Calculated properties

At the PBE0-D3(BJ)//ωB97X-D3(BJ) level, the reactant complex of the gas-phase reaction MoH2Cp2 + Si(NH2)(OSiH3)3 → MoH(NH2)Cp2 + SiH(OSiH3)3 (singlet; second reactant: a molecular model of an amino group on oxide; surface modeled: silicon oxynitride) (remark: not checked against measurements) shows a relative enthalpy ΔH at 298 K (isolated reactants taken as zero) of -40.0 kJ/mol.

According to r2SCAN+rVV10, a surface O atom (bonded to H and 2 Hf; accepting an H bond from O, donating an H bond to O; 0.4 Å below the adsorbate-free surface's top heavy atom) beside reacted hexafluoroacetylacetone (enol) (split into C5HF6O2 (on Hf) and H (on O)) on aminated monoclinic HfO₂(001) (bridging NH₂: 3.8 nm⁻², bridging OH: 3.8 nm⁻²) (areal coverage of 0.95 per square nanometer) (remark: the surface is metastable, as it has a lower form; other products may be lower) has a d(O–H) of 1.01 Å, a d_min(O–Hf) of 2.11 Å, a max. O-Hf bond distance of 2.12 Å, a d(H···A) of the H-bond accepted from O of 1.62 Å and a d(H···O) of the donated H-bond of 1.54 Å.

According to HSE06, a Ta atom occupying an Al lattice site (Ta_Al) in aluminum nitride (AlN) (charge -1, spin 3/2, about Cs symmetry, nucleus: Al with 4 N at 1.85 to 1.92 Å, 2.93 Å from the atom with the most spin, mean of 2 alike) (remark: sensitive to the k-mesh; the isotropic part lacks core polarization) has a smallest-magnitude principal component of A(²⁷Al) of 6.69 MHz, an intermediate-magnitude principal value of the ²⁷Al hyperfine tensor of 7.54 MHz and a ²⁷Al principal hyperfine constant Aii (largest in magnitude) of 7.95 MHz.

According to r2SCAN+rVV10, the band of the antisymmetric Si-C stretch of CH3 bonded to Si (mixed with the rock of CH3 bonded to Si; 2 modes per cell) at the reacting site after the step O-H* + SiMe3(NMe2) → O-SiMe3* + HNMe2 on hydroxylated hexagonal La₂O₃(0001) at a coverage of 10.0 OH per nm² (in-plane cell area of 1.2 nm²) (remark: not checked against measurements; one of several forms of this termination; the product may have lower forms) has an absolute IR intensity A per cell (E-field perpendicular to the surface) of 0.1 km/mol.

According to ωB97X-D3(BJ), the entrance-channel complex for gas-phase formation of Re(SiClF₂)Cl₄ from ReCl₅ and SiF₂ by insertion (on the triplet surface) has an entropy difference ΔS vs. free reactants (298 K, 1 bar) of -138.4 J/(mol K), a total Hirshfeld charge of the reactant 1 fragment of 0.16 e and a total spin population on the atoms of the first reactant of 1.98.

According to r²SCAN, a Mg_Al substitutional defect at the Σ5 (310)[001] symmetric tilt GB in CuAl₂ (θ) (solute coverage of one atom per 0.91 nm²) (remark: not checked against measurements) has a Δ(2γ_int) per solute atom in the Rice-Wang model, solute in the as-cleaved position (negative = embrittling) of 0.14 eV, a segregation-induced change in ideal work of fracture per unit area, solute staying at its as-cleaved site of 0.02 J m⁻² and a surface segregation energy from a substitutional site in bulk CuAl₂, solute left at its as-cleaved site (negative if bound) of -0.27 eV.

At the HSE06 level, an O vacancy near the interface of SiO2 on Si0.75Ge0.25(001) strained to Si (5.7 Å into the amorphous SiO2 from interface 1, total charge 0, reaction: Si-Si + HCl → Si-Cl + H-Si) (remark: one path at one site in one model; an end point may not be fully relaxed; may include a change elsewhere in the stack; more than one step, with one saddle converged; the reactants have a lower arrangement; not checked against measurements) shows a forward activation energy of 1.39 eV.

According to RPBE//rev-vdW-DF2, HCOOH(a) → HCO(a) + OH(a) on Ir(111) precovered with 2.9 × 10¹⁴ CH₂CHCH₂/cm² (in-plane cell area 1.03 nm²) (remark: any barrier to entering the layer is left out) has a transition-state energy relative to the gas-phase reactant of 1.14 eV.